Formula  Space group  Theory  Result  observed
NaLiTaNbO6  R3  PBEsol  theoretical density 5.850 g cm⁻³; avg. NN distance r_NN 1.974 Å; length of lattice vector a 5.344 Å; c lattice constant 13.77 Å; average distance from Li to its 6 nearest neighbors 2.213 Å; average distance from Na to its 6 nearest neighbors 2.413 Å  -
RuAl  R-3m, #166  PBEsol  theoretical density 8.066 g cm⁻³; avg. NN distance r_NN 2.576 Å; average distance from Al to its 8 nearest neighbors 2.577 Å  RuAl (B2, Pm-3m): density 7.95 g/cm³
GaAl3P2As2  R3m, #160  PBE  theoretical density 3.391 g cm⁻³; avg. NN distance r_NN 2.409 Å; length of lattice vector a 3.977 Å; c lattice constant 38.87 Å; average distance from Al to its 4 nearest neighbors 2.433 Å; average distance from Ga to its 4 nearest neighbors 2.436 Å  -
Cd2GeSiO6  P21/c, #14  r2SCAN  theoretical density 7.163 g cm⁻³; avg. NN distance r_NN 1.909 Å; length of lattice vector a 5.153 Å; unit cell dimension b 5.184 Å; c lattice constant 8.945 Å; angle between the a and c axes of the conventional cell 125.1 degrees  -
Sc4Al3N7  C2/m, #12  PBE  theoretical density 4.143 g cm⁻³; avg. NN distance r_NN 2.119 Å; length of lattice vector a 10.14 Å; unit cell dimension b 3.068 Å; c lattice constant 9.301 Å; angle between the a and c axes of the conventional cell 96.16 degrees  -
Cd4SeS3  P-43m  PBE  theoretical density 4.800 g cm⁻³; avg. NN distance r_NN 2.589 Å; length of lattice vector a 6.002 Å; average distance from Se to its 4 nearest neighbors 2.660 Å; average distance from S to its 4 nearest neighbors 2.579 Å  -
Cs3KP2O6F2  Pmn21  r2SCAN  theoretical density 3.839 g cm⁻³; avg. NN distance r_NN 1.942 Å; length of lattice vector a 6.217 Å; unit cell dimension b 8.126 Å; c lattice constant 10.85 Å; average distance from K to its 7 nearest neighbors 2.953 Å  -
Bi4Sb4Se5STe6  Pm  PBE+D3(BJ)  theoretical density 7.072 g cm⁻³; avg. NN distance r_NN 2.959 Å; length of lattice vector a 7.267 Å; unit cell dimension b 4.195 Å; c lattice constant 19.53 Å; angle between the a and c axes of the conventional cell 97.16 degrees  -
TiSn3S4Te2Se2  Cm  PBEsol  theoretical density 5.103 g cm⁻³; avg. NN distance r_NN 2.567 Å; length of lattice vector a 12.93 Å; unit cell dimension b 7.913 Å; c lattice constant 7.214 Å; angle between the a and c axes of the conventional cell 123.5 degrees  -
ordered Al0.75Ga0.25P  P-43m, #215  PBE  theoretical density 2.729 g cm⁻³; avg. NN distance r_NN 2.384 Å; length of lattice vector a 5.507 Å; average distance from Al to its 4 nearest neighbors 2.382 Å; average distance from Ga to its 4 nearest neighbors 2.392 Å  -
beta-HGaO2  -  PBE  theoretical density 5.175 g cm⁻³; avg. NN distance r_NN 1.394 Å; length of lattice vector a 3.005 Å; unit cell dimension b 4.393 Å; c lattice constant 4.994 Å; average distance from Ga to its 6 nearest neighbors 2.035 Å  HGaO2 (orthorhombic, Pnma): density 5.2 g/cm³
ordered Sc0.75Al0.25N  Pm-3m, #221  r2SCAN  theoretical density 4.213 g cm⁻³; avg. NN distance r_NN 2.206 Å; length of lattice vector a 4.412 Å; average distance from Sc to its 6 nearest neighbors 2.206 Å; average distance from Al to its 6 nearest neighbors 2.206 Å  -